Calculated properties

Cu diffusion in bulk fcc Ir
functional: DFT-r2SCAN
remark: this method missed its lab check
Q (formation + migration): 4.02 eV

Mo diffusion along the fcc Rh Σ3[1-10](111) STGB
functional: DFT-PBEsol
remark: the same calculation in r2SCAN missed its lab check
activation energy Q for diffusion parallel to [1-10], incl. any defect formation: 3.77 eV
activation energy Q for diffusion parallel to [11-2], incl. any defect formation: 3.77 eV
activation energy in the easiest direction minus the bulk value: -0.46 eV
Qgb − Qv + E_seg (minimum over directions, E_seg < 0 for segregation): -0.52 eV